Computed values

Q: What does r2SCAN0 give for rh-indium oxide?
A: The calculated band gap is 3.88 eV.
When In2O3 (R-3c) is measured, the optical gap is 3.7 eV (corundum (α)).

Q: What does DFT (LDA) give for Zr2Si (I4/mcm) (+2.4% uniaxial strain along [110], other dimensions held)?
A: The calculated band gap is 0.00 eV.
Experiment gives unstrained Zr2Si (tetragonal, I4/mcm) a band gap of 0 eV (metallic, no gap).

Q: What does DFT-HSE06 give for Ga7NP6 (R3m)?
A: The calculated band gap is 0.50 eV.

Task: estimate the DFT-HSE06 result for Al2SiO5 (Pnnm) (at 8 GPa).
Answer: calculated band gap 7.04 eV
Experiment gives Al2SiO5 (andalusite, Pnnm) at ambient pressure a band gap of 9.2 eV (300 K, normal-incidence specular reflectance).

Task: estimate the HSE06+D3 result for C16H11BrO (P21/c) (at 1.5 GPa).
Answer: calculated band gap 2.59 eV

Task: estimate the MS0 result for GaMn2Zn5 (Pbam).
Answer: calculated band gap 0.00 eV

Task: estimate the PBE0 result for HKSe (P2_1/m) (with the lattice vectors of RbHSe).
Answer: calculated band gap 4.15 eV

Q: What does DFT-HSE06 give for Ag2SSe3SiZn (Cm) (with the lattice vectors of Ag2CdSiSSe3)?
A: The calculated band gap is 1.36 eV.